First-principles data

wurtzite AlN with 8.33% Li and 16.7% Hf on the cation sublattice, relaxed lattice parameters and positions (zero stress), one Al36Hf8Li4N48 SQS, no configurational averaging
functional: r2SCAN+rVV10
static permittivity perpendicular to c (at fixed strain): 9.13
static permittivity along c (at fixed strain): 11.72

Pb-alloyed RP Sr2TiO4 (4 Sr → Pb per 4 f.u.), lowest arrangement found, stress-free, space group P21/m, the ideal Ruddlesden-Popper cell's axes a ≤ b
functional: DFT (PBEsol)
remark: not checked against measurements
lattice constant a: 3.888 Å
lattice constant b: 4.000 Å
lattice constant c: 12.517 Å
volume per formula unit: 96.96 Å³
mean bond angle at the anions that join octahedra: 173.2 degrees
largest deviation of a cell angle from 90°: 4.9 degrees

the gas-phase dissociation Mo(NtBu)2(NMe2)2 → Mo(NtBu)2(NMe2) + NMe2
functional: PBE0-D3(BJ)//ωB97X-D3(BJ)
remark: not checked against measurements
bond dissociation energy at 0 K: 3.12 eV

Zn3Ni2Ge [Fd-3m], r²SCAN geometry
functional: HSE06 hybrid DFT
product ρλ of resistivity and mean free path (constant mean free path): 13.2 ×10⁻¹⁶ Ω m²

clean W(110) surface, reaction HfCpCl3 → Hf(C5H5)Cl2* + Cl* (HfCpCl3 = trichloro(cyclopentadienyl)hafnium) at a full inhibitor layer of acetylacetone (enol) (bound by Hacac → C5H7O2* + ½ H2; 2.7 per nm²), less one molecule per cell,, in-plane cell area 1.48 nm², pressure of the gas 10 Pa
functional: transition-state theory on optB88-vdW//r2SCAN+rVV10
remark: not checked against measurements; with estimated vibrations
Arrhenius activation energy of the reaction from the adsorbed state (250 °C): 0.38 eV
log10 of the rate constant of the reaction from the adsorbed state in s⁻¹ (250 °C): 9.5
log10 of the reverse rate constant in s⁻¹ (250 °C): 11.3
log10 of the forward rate per site in s⁻¹, ignoring the reverse reaction (250 °C): 4.1

OH-terminated monoclinic HfO2(-111) (2.3 terminal and 2.3 bridging OH nm⁻²), reaction O-H* + SiMe3(NMe2) → O-SiMe3* + HNMe2 (SiMe3(NMe2) = (dimethylamino)trimethylsilane), in-plane cell area 1.31 nm²
functional: optB88-vdW//r2SCAN+rVV10
remark: r2SCAN+rVV10 missed its lab check on barriers; the adsorbed and transition states count from slightly different forms of the surface; the reference surface relaxed to a lower form
activation barrier (from the adsorbed state): 0.79 eV

amorphous InGaZnO4, Ga atom (bonded to 4 O; 3.08 Å from the defect) at interstitial H (charge -1; as a hydroxyl; nearest metals In at 2.5 Å, In at 2.5 Å, In at 2.6 Å, Zn at 2.9 Å and Ga at 3.1 Å)
functional: r2SCAN meta-GGA
remark: not checked against measurements; a learned potential made the glass; metals trap two of the electrons, and in HSE06 such forms are almost never as stable as charge +1; includes a lasting rearrangement of the glass; without the cell's charged background, about 0.2 eV higher per unit of positive charge; with the core hole its sign may differ
initial-state Ga 1s binding-energy shift (relative to its element's mean in the defect-free film): -0.45 eV
initial-state Ga 1s binding-energy shift (relative to the same atom without the defect): -0.41 eV

HfF4 adsorbed at the a-SiO2 surface with an F density of 4.1 per nm², adsorbed without dissociation, 0.69/nm²
functional: r2SCAN+rVV10
remark: not checked against measurements; one small patch, and a learned potential made the glass; the surface is metastable, as it has a lower form
adsorption energy (negative if bound): -0.80 eV

gaseous SbF2
functional: ωB97M-V//PBE0-D3(BJ)
ground-state spin multiplicity: 2

amorphous 1:3:6 indium-gallium-zinc oxide, Ga atom (bonded to 5 O at 1.83 to 2.21 Å), defect-free quenched configuration #2
functional: HSE06 on r2SCAN geometries
remark: such values missed their lab check; a learned potential made the glass
quadrupole coupling C_Q of ⁷¹Ga: -23.6 MHz

amorphous Ga2O3 (a-Ga2O3), O atom (neighbours Ga at 1.82 Å (which has 4 O), Ga at 1.88 Å (4 O), Ga at 1.98 Å (5 O); 2.35 Å from the defect) at interstitial H (charge 0; as unbonded H; nearest metals Ga at 2.4 Å, Ga at 2.7 Å, Ga at 2.8 Å, Ga at 2.9 Å and Ga at 3.0 Å)
functional: r2SCAN meta-GGA
remark: a learned potential made the glass; this form is never the stable one in HSE06
net s spin on the atom (in its PAW sphere): 0.005 electrons
net p spin on the atom (in its PAW sphere): 0.046 electrons

interstitial F in amorphous In-Ga oxide (In:Ga = 2:1), at a site where it rests at charge -1 as a fluoride ion, with F bonded to Ga at 1.98 Å, In at 2.30 Å, Fermi level at the conduction band minimum, against ½F2
functional: DD-PBE0
remark: a learned potential made the glass; not checked against measurements; one site in one model
formation energy (charge -1): -3.28 eV

isolated Na⁰–Na⁰ atom pair, lowest electronic state found, relative to the separated-atom limit
functional: scalar-relativistic LDA
remark: not checked against measurements
interaction energy (2.4 Å apart): -0.592 eV
interaction energy (2.6 Å apart): -0.771 eV

gas-phase conversion of MoO2Cl2 to MoO2(OOH)Cl via protonolysis by H2O2 with release of HCl
functional: ωB97M-V//ωB97X-D3(BJ)
remark: this method missed its lab check on activation energies
activation enthalpy at 298 K (from separated reactants, singlet path): 41.0 kJ/mol

O vacancy near the amorphous Al2O3/amorphous In3GaZn2O8 interface, at a depth of 5.2 Å in amorphous Al2O3 from interface 1
functional: r2SCAN meta-GGA
remark: one site in one model; one charge is only metastable; the same calculation in HSE06 missed its lab check
transition level above valence band of amorphous In3GaZn2O8 (+1/0): 2.35 eV

Mo (molybdenum) [Im-3m], [01-1] step (for a miscut toward (111)) on the (211) surface, non-reconstructed (533) vicinal slab, 1 ML step height, 14.4 Å terrace width
functional: LDA on rescaled PBEsol geometries
remark: the same calculation in r2SCAN+rVV10 missed its lab check; not converged with the slab's thickness or the k-mesh; depends on the convention for the terraces' area, here their perpendicular projection
step formation energy per period: 347 meV
step formation energy per length: 78.9 meV/Å